{"formula": "As4W", "sg": "#15", "xc": "SevenNet-0 (machine-learned potential)", "remark": "doubtful: it relaxed to a cell whose proportions differ from the given one's by over 8%", "lowest zone-center optical phonon frequency (negative if imaginary) [cm^-1]": 40.32}